DFT results

Within r²SCAN+rVV10, 1T-titanium diselenide (P3̄m1, trigonal) (pressurized to 2 GPa) is found to have an electronic DOS in a window of about ±0.2 eV centered on the Fermi energy of 0.254 states/eV per atom and a mean Fermi speed of 4.338 10⁵ m/s.

Cd₃SeTe₂ (C2, monoclinic) ((001) biaxial strain, ε∥ = +3%, ε⊥ = 0) was studied in vdW-DF-cx, where its electronic DOS in a window of about ±0.2 eV centered on the Fermi energy equals 0.026 states/eV per atom.

Pb3Si7 (R3m) was studied in DFT-r2SCAN, where its electronic DOS in a window of about ±0.2 eV centered on the Fermi energy equals 0.061 states/eV per atom.

C15 W₂Hf (Fd3̄m, cubic) was studied in DFT-PBE, where its electronic DOS in a window of about ±0.2 eV centered on the Fermi energy equals 0.414 states/eV per atom.

ordered Ta₀.₅Nb₀.₅C (P6̄m2, hexagonal) (ε_biax = -0.8% in the (0001) plane) was studied in DFT-PBEsol, where its electronic DOS in a window of about ±0.2 eV centered on the Fermi energy equals 0.417 states/eV per atom, its mean Fermi speed equals 6.300 10⁵ m/s, its energy relative to the unstrained structure equals 3.583 meV/atom and its mean in-plane stress σ∥ (positive = tensile) equals -4.923 GPa.

Within DFT-PBE, ordered In₀.₂₅Ga₀.₇₅N (Pm3̄m, cubic) is found to have an electronic DOS in a window of about ±0.2 eV centered on the Fermi energy of 0.066 states/eV per atom.

Measurements on Si (Fd-3m) find a shear modulus of 64 GPa (300 K) and a Young's modulus of 160 GPa (300 K, nominal value). Measurements on Si (diamond cubic, Fd-3m) find a Poisson's ratio of 0.28 (300 K, (100) orientation). Within DFT-PBE, beta-tin Si (I41/amd) is found to have an electronic DOS in a window of about ±0.2 eV centered on the Fermi energy of 0.356 states/eV per atom, a mean Fermi speed of 12.65 10⁵ m/s, a Hill shear modulus of 53.93 GPa, a Hill Young's modulus EH of 138.5 GPa, an energy relative to the diamond cubic phase of 293.6 meV/atom and a Poisson's ratio (Voigt–Reuss–Hill average) of 0.284.

Within PW91, HfTa2C2Si (P-3m1) is found to have an electronic DOS in a window of about ±0.2 eV centered on the Fermi energy of 0.583 states/eV per atom.